Formula; Space group; System; Method; Remark; Result
rutile germania; -; Os(Ge), charge +1, spin 3/2, about D2h symmetry, nucleus: Ge with 6 O at 1.84 to 1.91 Å, 2.94 Å from the atom with the most spin, mean of 2 alike; r2SCAN on HSE06 geometries; the ground state is unsure; "nuclear quadrupole coupling constant CQ of ⁷³Ge 13.5 MHz; ∫(ρ↑ − ρ↓) dV over the atom's Voronoi cell 0.016 electrons"
monoclinic HfO2; P21/c; Al on Hf's site next to Ti on Hf's site, charge 0, spin 1/2, about C1 symmetry, nucleus: O with 1 Al at 2.10 Å, 1 Ti at 2.24 Å and 1 Hf at 2.26 Å, with the most spin; r2SCAN on HSE06 geometries; "a lower, rearranged state exists; in a test radical the isotropic part was over 25% off the all-electron value"; "isotropic ¹⁷O HFCC -97.2 MHz; anisotropic ¹⁷O hyperfine coupling constant b (A∥ = a + 2b) -119 MHz"
H–Si(100)(2×1) with one Si–H bond per dimer atom; -; "band of the C-C stretch of CH3 bonded to C (mixed with the rock of CH3 bonded to C; the 3rd highest in wavenumber of 3 such; 4 modes per cell) at the reacting site after the step Si-H* + Hf(NEt2)4 → Si-Hf(NEt2)3* + HNEt2, simulation cell of 1.2 nm²"; rev-vdW-DF2; "not checked against measurements; the product may have lower forms"; out-of-plane IR intensity per cell 1.9 km/mol
dissociation of Al(CH3)3* into Al(CH3)2* and CH3* on the Al-terminated Al3Ti(110) slab precovered by CH3CH(CH3)O at 3.6 per nm²; -; A = 1.4 nm²; rev-vdW-DF2; "this method missed its lab check on clean surfaces' barriers; an adsorbed state may be short-lived; the saddle has no imaginary mode on a rigid slab; the layer rearranges into a higher form than its reference, and a lower one may exist"; transition-state energy relative to the adsorbed reactant 0.63 eV
the reaction SiCl3N(C(CH3)(NCH3))(CH3)* → Me-amd* + SiCl3* on Sc/Si-terminated ScSi(010) (axes c < a < b); -; Me-amd: N,N'-dimethylacetamidinate; rev-vdW-DF2; "this method missed its lab check; only an estimate, as no saddle converged; a reactant or product has no intact minimum"; TS energy vs. gas-phase reactant -1.59 eV
α-cristobalite SiO2(101) with 4.9 single silanols per nm²; -; band of the Si-O stretch of OH bonded to Hf and Si (one mode per cell) at the reacting site before the step O-HfBr3* + H2S → O-HfBr2(SH)* + HBr (earlier: HfBr4 binds at O-H and loses Br as HBr), 1.6 nm² cell; HSE06-D3(BJ); "such values missed their lab check in r2SCAN+rVV10; less sure, as it couples to atoms that were held"; band position (harmonic approximation) 833 1/cm
anatase TiO2; I41/amd; vacancy of Ti, net spin 1 μB at charge -3 and 0 μB at charge -4; r²SCAN; "one charge is never the lowest (negative U); such energies were too low in their lab check"; vertical emission energy for radiative electron capture at charge state -3 0.81 eV
zinc-blende GaAs; F-43m; As on Ga's site next to Be on Ga's site, charge 0, spin 1/2, about Cs symmetry, nucleus: Ga with 4 As at 2.45 to 2.46 Å, 6.13 Å from the atom with the most spin; r2SCAN on HSE06 geometries; -; ∫(ρ↑ − ρ↓) dV over the atom's Voronoi cell 0.008 electrons
a-GaZnO (Ga:Zn = 2:1); -; "O atom (neighbours Ga at 1.84 Å (which has 4 O), Ga at 1.84 Å (4 O), Zn at 2.05 Å (4 O); 2.13 Å from the defect) at an O vacancy (charge +2; the missing O was bonded to 1 Ga and 2 Zn; nearest metals Ga at 1.9 Å, Zn at 2.9 Å, Ga at 2.9 Å, Zn at 3.0 Å and Zn at 3.1 Å)"; r2SCAN with a full core hole; "such values missed their lab check; a learned potential made the glass"; "shift in the O K-edge absorption threshold with respect to the same atom without the defect -0.51 eV; O K-edge absorption centroid shift relative to the same atom without the defect -0.06 eV"
Nb2 on S-deficient monolayer MoS2 (freestanding, one S vacancy per 16 top S sites); -; best structure from the search, no reaction with the substrate; rev-vdW-DF2; "the same calculation in r2SCAN+rVV10 missed its lab check; rests on an intact structure that is metastable against reacting with the surface; the program warned about an electronic state; the flat form isn't level"; per-atom atomization energy of the supported cluster, to free atoms and the bare surface 5.61 eV
bilayer of SnSSe (Se-Sn-S from the bottom) on GaSe sliding from AbbA BaC to AbbA CbA stacking; -; site letters run upward, cations lowercase and anions uppercase, layers constrained to equal in-plane lattice constants; rev-vdW-DF2; "not checked against measurements; sensitive to the choice of valence shells"; "interlayer binding energy (in AbbA CbA stacking) 16.80 meV/Å²; interlayer sliding barrier from the AbbA CbA stacking 17.99 meV per unit cell; sliding barrier per area (out of AbbA CbA stacking) 1.461 meV/Å²; sliding activation energy out of AbbA BaC stacking 13.84 meV per unit cell; peak interlayer shear stress (out of AbbA CbA stacking) 327 MPa"
aqueous cleavage of the Si-H bond of SiH(NH2)2-H (a cluster model of hydrogen-rich nitride or polysilazane) by HF; -; 1 M etchant, 3 more waters treated explicitly, associative channel; B3LYP-D4/C-PCM; "this method missed its lab check; probably overstates the barrier, as another protonated group would leave first"; Gibbs energy change at 25 °C on going from the structure at the foot of the ωB97M-V barrier to the one at its top 93.0 kJ mol⁻¹
tungsten(VI) oxide; P21/c, #14; Ru(i); DD-RSH-CAM; "a lower state may be missing; a less sure level; less sure for a partly filled d or f shell; this method missed its lab check"; "(5+/4+) level relative to the valence band maximum 1.74 eV; (5+/4+) level's depth below the conduction band minimum 2.12 eV; (4+/3+) level relative to the valence band maximum 2.53 eV; (4+/3+) level's depth below the conduction band minimum 1.33 eV; (3+/2+) level relative to the valence band maximum 3.08 eV; (3+/2+) level's depth below the conduction band minimum 0.78 eV"
Ge vacancy near the interface between SiO2 and relaxed Si0.25Ge0.75(001); -; Si0.25Ge0.75 side of interface 2, d = 6.1 Å, NN = 3 Ge + 1 Si; HSE06; "one site in one model; a nearby site is lower; a lower state of another sort isn't counted; this method missed its lab check"; "vertical trap level above EV of Si0.25Ge0.75, charge state -2 → -3 0.97 eV; ionic relaxation energy in charge state -3 after a vertical transition from charge state -2 0.16 eV; vertical trap level above EV of Si0.25Ge0.75, charge state -3 → -2 0.72 eV; ionic relaxation energy in charge state -2 after a vertical transition from charge state -3 0.08 eV; mass-weighted displacement ΔQ between charge states -2 and -3 2.8 amu^½ Å"
interstitial H near the amorphous Al2O3/β-Ga2O3(-201) interface; -; 0.2 Å into the β-Ga2O3 from interface 1, bonded to 1 O at charge +1, bonded to 3 Al at charge -1, Fermi level at the VBM of β-Ga2O3, against H2 molecules; HISS; "one site in one model; not checked against measurements"; "formation energy of the defect with charge q = +1 -3.94 eV; formation energy of the defect with charge q = 0 2.84 eV; formation energy of the defect with charge q = -1 6.22 eV"
the reaction Al(CH3CH(CH2)CH3)2(Me-amd)* → Al(CH3CH(CH2)CH3)(Me-amd)* + CH3CH(CH2)CH3* on Al/Cu-terminated η2-CuAl(001) (axes b < c < a); -; Me-amd: N,N'-dimethylacetamidinate; RPBE//rev-vdW-DF2; the reactant is unbound in this method, so this means little; transition-state energy relative to the adsorbed reactant 0.41 eV
interstitial O in amorphous In-Ga-Zn oxide (In:Ga:Zn = 1:4:1); -; at a site where it rests at charge 0 as a peroxide ion, with O bonded to Ga at 1.92 Å, Ga at 1.95 Å, and O bonded to Ga at 2.03 Å, Zn at 2.06 Å, Fermi level at the conduction band minimum, against ½O2; DD-PBE0; "a learned potential made the glass; not checked against measurements, and a related check on crystals missed; a single hole may be bound too weakly; one site in one model; includes a lasting rearrangement of the glass"; formation energy at charge -1 -0.54 eV
gas-phase dissociative ionization e⁻ + Mg(OH)(acac) → Mg(acac) + OH⁺ + 2 e⁻; -; acac: acetylacetonato; CCSD(T)//ωB97X-D3(BJ); not checked against measurements; 0 K thermochemical threshold energy 17.88 eV
NH2/H-terminated AlN(10-10) (one NH2 on each surface Al, one H on each surface N); -; band of the symmetric N-H stretch of NH2 bonded to Hf (2 modes per cell) at the reacting site before the step N-H* + N-Hf(NH2)3* → (N)2Hf(NH2)2* + NH3 (earlier: HfCl4 binds at N-H and loses Cl as HCl, then NH3 replaces the grafted group's Cl with NH2, releasing HCl (three times)), simulation cell of 0.9 nm²; PBEsol; another conformer than in r2SCAN+rVV10; intensity-weighted ⟨ν̃_harm⟩ 3417 1/cm
hafnium silicate; I41/amd, #141; H(i)–Si(Hf) pair, charge +2, spin 1/2, about C1 symmetry, nucleus: O with 1 Si at 1.61 Å and 2 Hf at 2.11 to 2.26 Å, 2.61 Å from the atom with the most spin; HSE06; -; "isotropic ¹⁷O HFCC -2.68 MHz; anisotropic ¹⁷O hyperfine coupling constant b (A∥ = a + 2b) -7.82 MHz; electric quadrupole interaction constant eQV_zz/h of O-17 -2.28 MHz; quadrupolar asymmetry parameter ηQ 0.77; ∫(ρ↑ − ρ↓) dV over the atom's Voronoi cell 0.042 electrons; integrated s spin density inside the atomic PAW sphere 0.001 electrons"
amorphous InGaZnO_x (In/Ga/Zn molar ratio 3/2/1); -; "O atom (of a hydroxyl; neighbours In at 2.16 Å (which has 6 O), In at 2.30 Å (5 O), In at 2.37 Å (6 O); H at 0.979 Å; 0.98 Å from the defect) at interstitial H (charge +1; as a hydroxyl; nearest metals In at 2.5 Å, In at 2.5 Å, In at 2.6 Å, In at 3.1 Å and Ga at 3.3 Å)"; r2SCAN ΔSCF; "a learned potential made the glass; without the cell's charged background, about 0.2 eV higher per unit of positive charge"; core-electron binding energy shift ΔCEBE of O 1s from the O mean in the defect-free film 1.41 eV
the aqueous cleavage of the Si-O bond of Si(OH)2F-OSi(OH)3 (a cluster model of SiO2) by acid hydrolysis with H3O⁺; -; 1 further explicit water, etchant at 1 mol/L, associative path; DLPNO-CCSD(T)/CBS//B3LYP-D4 plus ωB97M-V/SMD solvation; "this method missed its lab check; the change with temperature is unreliable; with so few waters the barrier may be far off"; "log10 of the Eyring rate constant per bond (s⁻¹) at 80 °C and 1 M etchant -2.8; log10 of the Eyring rate constant per bond (s⁻¹) at 160 °C and 1 M etchant -1.6"
hydroxylated α-Al2O3(1-102), with 4.1 terminal OH and 4.1 bridging OH per nm², after replacing 8.2 OH per nm² by F; -; cell area 1.22 nm²; r2SCAN+rVV10; "a rebuilt layer, which a real surface needn't reach; the starting surface has a lower form"; "average Bader charge, before surface modification, on surface Al atoms that receive 1 added F 2.59 e; average Bader charge on surface Al atoms with 1 added F, after surface modification 2.60 e; pre-modification average Al–O back-bond distance (bonds that remain unbroken) at surface Al sites that bind 1 added F 1.917 Å; mean Al–O back-bond length after modification, intact back bonds of surface Al bonded to 1 added F 1.907 Å"
acac/Pt(111); -; 1.29 nm² cell, acac: acetylacetonate; rev-vdW-DF2; -; "φ (coverage 3.1 nm⁻²) 4.79 eV; Bader net charge per adsorbed species (mean) at 3.1/nm² -0.27 e; φ (coverage 4.7 nm⁻²) 5.35 eV; Bader net charge per adsorbed species (mean) at 4.7/nm² -0.32 e"